Computed values

r²SCAN ΔSCF gives an O atom (of a hydroxyl; neighbours Ga at 1.97 Å (which has 5 O), In at 2.14 Å (5 O); H at 0.987 Å; 0.99 Å from the defect) at an O vacancy holding two H (charge +2; as one H on metal and a hydroxyl; the missing O was bonded to 3 In and 1 Zn; nearest metals In at 2.1 Å, In at 2.1 Å, In at 2.6 Å, Zn at 2.7 Å and Ga at 3.2 Å) in InGaZnO₄ (amorphous, quench rate = 3 K/ps) (remark: a learned potential made the glass; without the cell's charged background, about 0.2 eV higher per unit of positive charge) a core-level O 1s binding-energy shift (relative to its element's mean in the defect-free film) of 1.16 eV. r²SCAN ΔSCF gives an O atom (neighbours Ga at 1.85 Å (which has 4 O), Zn at 1.99 Å (4 O), In at 2.12 Å (6 O), In at 2.33 Å (5 O)) in amorphous InGaZnO_x (In/Ga/Zn molar ratio 2/1/1) (defect-free, quenched sample 5) (remark: not checked against measurements; a learned potential made the glass) a core-level O 1s binding-energy shift (relative to its element's mean in the defect-free film) of 0.31 eV.